Compound	Space group	Method	Remark	Result
SnInRb	P4/nmm, no. 129	the RPA on formation and cohesion (on PBEsol's orbitals)	from fcc In and white Sn	E_f (RPA) -0.27 eV per atom
NaNbSe2	P63/mmc	the RPA on formation and cohesion (on PBE's orbitals)	-	E_f (RPA) -1.19 eV per atom; RPA cohesive energy 4.30 eV per atom